compound & space group & theory & magnetic moment [μB per atom] \\
\hline
ScNbRu₂ intermetallic & #225 & r2SCAN & 0.00 \\
NaTaN₂ (sodium tantalum nitride) & #166 & r²SCAN+rVV10 & 0.00 \\